r²SCAN + T-matrix and Boltzmann transport run on 4H-silicon carbide, gallium dopant on a carbon site (Ga_{C}), polytype 4H, site C_h, q = -1, carrier scattering excluded, direction-averaged (remark: this method missed its lab check on dopants that give free carriers; the defect's scattering is probably a little low; rough, as it's largely extrapolated to long waves) finished: κL at room temperature with 1 × 10²¹ defects/cm³ = 69.5 W/m-K